{"compound": "partially I-substituted Ge(111):H (one H per top Ge atom, 2.4 H nm⁻² exchanged for I)", "system": "1.25 nm² cell", "method": "RPBE//r²SCAN+rVV10", "remark": "r2SCAN+rVV10 missed its lab check on level shifts", "ΔE_vac vs. the unmodified surface (referenced to the potential deep in the slab) [eV]": 0.59}
{"compound": "(0001)-oriented AlN with NH2 (θ = 0.75) and NH3 (θ = 0.25) preadsorbed on separate top Al atoms, plus HF adsorbed at an areal density of 6.0 × 10¹⁴ cm⁻²", "system": "1.00 nm² cell", "method": "r²SCAN+rVV10", "remark": "the polar slab has an unscreened field", "ΔE_vac vs. the unmodified surface (referenced to the potential deep in the slab) [eV]": 0.21}